rev-vdW-DF2 predicts that an ordered monolayer of the carboxylic acid C13H26O2 (R-COOH → RCOO* + H*, R = dodecyl, H* on a surface anion) on pristine anatase TiO₂(101) (remark: this kind of calculation missed its lab check) has a grafting density σ with minimum energy per molecule (σ = 2.58, 3.45 or 5.17) of 3.45 molecules/nm².
rev-vdW-DF2 predicts that an ordered monolayer of the carboxylic acid C12H24O2 (R-COOH → RCOO* + ½ H2, R = undecyl) on bare Mo(110) surface (remark: this kind of calculation missed its lab check; at one density or more, a carboxylate has bent over, and binds through its carbon too) has a grafting density σ with minimum energy per molecule (σ = 3.58, 4.09 or 4.77) of 3.58 molecules/nm².
rev-vdW-DF2 gives an ordered monolayer of the phosphonic acid C2H7O3P (R-PO(OH)2 → RPO3H* + ½ H2, R = ethyl) on bare Co(0001) surface (remark: this kind of calculation missed its lab check) a grafting density σ with minimum energy per molecule (σ = 3.17, 3.81 or 4.76) of 4.76 molecules/nm².
rev-vdW-DF2 gives an ordered monolayer of the carboxylic acid C5H10O2 (R-COOH → RCOO* + ½ H2, R = butyl) on bare Cu(100) surface (remark: this kind of calculation missed its lab check) a grafting density σ with minimum energy per molecule (σ = 3.94, 4.51 or 5.26) of 5.26 molecules/nm².
BEEF-vdW on rev-vdW-DF2 geometries predicts that an ordered monolayer of the thiol C2H6S (R-SH → RS* + H*, R = ethyl, H* on a surface anion) on clean (001) surface of monoclinic WO₃ (remark: this kind of calculation missed its lab check; at one density or more, protons moved, so the layer isn't quite the equation's product) has a grafting density σ with the lower energy per molecule (tested at 1.84 and 3.69) of 3.69 molecules/nm².
optB88-vdW on rev-vdW-DF2 geometries predicts that an ordered monolayer of the phosphonic acid C6H7O3P (R-PO(OH)2 → RPO3H* + H*, R = phenyl, H* on a surface anion) on clean (1̄11) surface of monoclinic ZrO₂ (remark: this kind of calculation missed its lab check; at one density or more, protons moved, so the layer isn't quite the equation's product) has a grafting density σ with the lower energy per molecule (tested at 2.25 and 4.51) of 2.25 molecules/nm².
optB88-vdW on rev-vdW-DF2 geometries predicts that an ordered monolayer of the thiol C12H26S (R-SH → RS* + H*, R = dodecyl, H* on a surface anion) on bare monoclinic HfO2(-111) (remark: this kind of calculation missed its lab check; at one density or more, protons moved, so the layer isn't quite the equation's product) has a grafting density σ with the lower energy per molecule (tested at 2.29 and 4.58) of 2.29 molecules/nm².
rev-vdW-DF2 gives an ordered monolayer of the phosphonic acid C11H23O3P (R-PO(OH)2 → RPO3H* + H*, R = undec-10-enyl, H* on a surface anion) on bare (0001)-oriented α-Al₂O₃ substrate (remark: this kind of calculation missed its lab check; at one density or more, protons moved, so the layer isn't quite the equation's product; at one density or more, includes a rearrangement of the surface) a grafting density σ with minimum energy per molecule (σ = 2.56, 3.41 or 5.11) of 2.56 molecules/nm².
r2SCAN+rVV10 on rev-vdW-DF2 geometries gives an ordered monolayer of the sulfonic acid C4H10O3S (R-SO3H → RSO3* + ½ H2, R = butyl) on bare Ru(0001) (remark: this kind of calculation missed its lab check) a grafting density σ with minimum energy per molecule (σ = 3.17, 3.97 or 4.54) of 4.54 molecules/nm².
rev-vdW-DF2 predicts that an ordered monolayer of the alkene C6H12 (Si-H* + R-CH=CH2 → Si-CH2CH2R*, R = butyl) on Si(111), with one H on each top Si atom (remark: this kind of calculation missed its lab check) has a grafting density σ with minimum energy per molecule (σ = 3.13, 3.91 or 5.21) of 3.91 molecules/nm².
rev-vdW-DF2 gives an ordered monolayer of the silanetriol C18H40O3Si (O-H* + R-Si(OH)3 → O-Si(OH)2R* + H2O, R = octadecyl) on β-Si₃N₄(0001) (6.0 OH/nm², 6.0 NH/nm²) (remark: this kind of calculation missed its lab check; the silanes aren't cross-linked) a grafting density σ with the lower energy per molecule (tested at 2 and 4) of 2.00 molecules/nm².
optB88-vdW on rev-vdW-DF2 geometries predicts that an ordered monolayer of the sulfonic acid C8H18O3S (R-SO3H → RSO3* + H*, R = octyl, H* on a surface anion) on uncoated Cu₂O(111) substrate (remark: this kind of calculation missed its lab check; a non-stoichiometric surface may be more stable; at one density or more, not every molecule is bonded to the surface; at one density or more, protons moved, so the layer isn't quite the equation's product; at one density or more, includes a rearrangement of the surface) has a grafting density σ with the lower energy per molecule (tested at 3.23 and 4.84) of 3.23 molecules/nm².
BEEF-vdW on rev-vdW-DF2 geometries predicts that an ordered monolayer of the thiol C11H24OS (R-SH → RS* + ½ H2, R = 11-hydroxyundecyl) on uncoated TiN(100) substrate (remark: this kind of calculation missed its lab check) has a grafting density σ with minimum energy per molecule (σ = 3.2, 3.74 or 4.48) of 4.48 molecules/nm².
rev-vdW-DF2 predicts that an ordered monolayer of the amine C8H19N (R-NH2 → RNH2*, R = octyl) on bare W(110) surface (remark: this kind of calculation missed its lab check) has a grafting density σ with minimum energy per molecule (σ = 3.54, 4.04 or 4.72) of 3.54 molecules/nm².
BEEF-vdW on rev-vdW-DF2 geometries predicts that an ordered monolayer of the phosphonic acid C12H27O3P (R-PO(OH)2 → RPO3H* + ½ H2, R = dodecyl) on bare Ag(111) surface (remark: this kind of calculation missed its lab check) has a grafting density σ with minimum energy per molecule (σ = 3.47, 3.97 or 4.63) of 3.47 molecules/nm².